GaAl3As4 (Pm), +2.25% shear strain between [001] and [100] by PBE -> electron effective mass 0.10 mₑ
L12 Fe$_{3}$Ni by r²SCAN (remark: doubtful) -> formation energy per atom 0.02 eV atom⁻¹